First-principles data

HfO₂ (amorphous), reaction Hf-O + H2 → Hf-H + H-O of one molecule with one Hf-O bond, mean over 3 typical bonds by r2SCAN+rVV10 (remark: this method missed its lab check on reaction energies; a learned potential made the glass; the search is unsure in glasses with a metal; at some sites the attacked bond doesn't fully break) => E(product) − E(empty glass) − E(free molecule) 1.87 eV
oxygen vacancy (V_O) close to the interface between amorphous Al₂O₃ and amorphous InGa₃Zn₂O₈, 1.6 Å into the amorphous InGa3Zn2O8 from interface 2, at a site bonded to 1 Ga + 2 Zn by DFT (r2SCAN) (remark: one site in one model; shallow levels aren't counted; includes a wider rearrangement of the stack; a lower structure may be missing) => stable charge state across the a-InGa₃Zn₂O₈ band gap 2 e
Hf-substituted perovskite SrTiO₃ (4 Hf on Ti sites per 8 formula units), one quasi-random cell, stress-free, space group Cc, pseudocubic axes a ≤ b ≤ c by r2SCAN+rVV10 (remark: not checked against measurements; the cell is polar, so this may be a frozen ferroelectric's response; omits the quantum motion that keeps real SrTiO3 non-polar; includes local shifts around the defects) => polarization P from ionic displacements and formal charges 9.0 μC cm⁻²
In-Ga-Zn oxide (amorphous, 5:1:3 metal atomic ratio), In atom (with a share of the trapped electrons; neighbours O at 2.07, 2.22, 2.23, 2.36 and 2.42 Å; nearest metal In at 3.01 Å; 2.06 Å from the defect) at an O vacancy (charge 0; the missing O was bonded to 4 In; nearest metals In at 1.7 Å, In at 1.9 Å, In at 2.1 Å, In at 2.6 Å and Zn at 3.2 Å) by DFT (r2SCAN) (remark: such values missed their lab check, which had only other elements; a learned potential made the glass; it may ionize in a larger cell) => ¹¹⁵In nuclear quadrupole coupling constant (C_Q) -265 MHz, asymmetry parameter η of the electric field gradient tensor 0.88
CHCCHC(a) → CCHC(a) + CH(a) on the iridium (111) surface by harmonic transition-state theory on r2SCAN+rVV10//rev-vdW-DF2 (remark: the same calculation in rev-vdW-DF2 missed its lab check on barriers; a much lower path may exist) => log10 of the forward rate constant in s⁻¹ at 200 °C -0.9, log10 of the forward rate constant in s⁻¹ at 300 °C 1.5, log10 of the forward rate constant in s⁻¹ at 400 °C 3.2, log10 of the site-normalized backward rate constant in s⁻¹ at unit coverages, 300 °C 0.4
Ru in P63/mmc, Re on Ru's site by r2SCAN + defect scattering theory => Δρ_0,avg/c in the dilute limit 0.683 μΩ cm per at.%, a-axis residual resistivity per atomic percent in the dilute limit 0.732 μΩ cm per at.%, residual resistivity increase per at.% of defects along [001], dilute limit 0.585 μΩ cm per at.%
a free-standing (001) film of 6 cation layers cut from monoclinic (P21/c) ZrO2, with 1 NH3 taken up on each face per 27 Å² cell by HSE06 on r2SCAN+rVV10 geometries (remark: not checked against measurements) => E_surf (mean of both faces, relative to the crystal and free NH3 at 0 K) 0.78 J/m^2, E_rel w.r.t. monoclinic P21/c bulk and NH₃(g) at 0 K 217.6 meV per cation, ΔE per adsorbed NH₃ with respect to the clean film (negative when adsorption is favored) -1.168 eV
t-phase ZrO₂ (P42/nmc) with 12.5% Ga (cation-site basis) and 3.12% compensating O vacancies (O-site basis), clamped to the polar phase's (111) plane at -2% biaxial strain, in its own lowest orientation, one quasi-random Zr28Ga4O62 cell by r2SCAN+rVV10 (remark: the tetragonal cell is distorted, and is tetragonal only on average) => theoretical density 6.001 g cm⁻³, effective frequency of the polar phonons 285 1/cm